Simulation summary

transition-state theory on rev-vdW-DF2//r²SCAN+rVV10 (no better than guessing on published processes) run on bare Si(100), with buckled dimers (p(2×2)) versus amorphous Si3N4 with 4.3 NH2 and 4.3 NH per nm², initial uptake of BCl3 with no inhibitor, precursor partial pressure 10 Pa (remark: this method missed its lab check on sticking probabilities; first steps on ideal surfaces, not a film's selectivity; one patch of a glass that a learned potential made; the limits are for a further step that takes 1 s or no time; the slab has a lower form; this approach missed its lab check on selectivity; uptake on bare Si may be too high) finished: lower bound on log10 of the ratio of the uptake rate on bare Si to that on Si3N4 at 500 °C = -2.7, lower bound on log10 of the ratio of the uptake rate on bare Si to that on Si3N4 at 600 °C = -4.2, log₁₀ of the bare Si to Si3N4 uptake-rate ratio at 500 °C (upper limit) = 0.0, log₁₀ of the bare Si to Si3N4 uptake-rate ratio at 600 °C (upper limit) = 0.0